Simulation summary

Sc2FeRh5B2 in P4/mbm was studied in r2SCAN meta-GGA, where its electrons per atom (filled shells, Sc 3d) equals 1.7, its band centre from the Fermi level (filled shells, Sc 3d) equals -2.95 eV, its electrons per atom (filled shells, Fe 3d) equals 6.3, its band centre from the Fermi level (filled shells, Fe 3d) equals -4.05 eV, its electrons per atom (filled shells, Rh 4d) equals 8.3 and its band centre from the Fermi level (filled shells, Rh 4d) equals -3.34 eV.
Zn3GaO4 in I-42m was studied in r2SCAN meta-GGA, where its electrons per atom (filled shells, O 2p) equals 5.2 and its band centre from the Fermi level (filled shells, O 2p) equals -6.99 eV.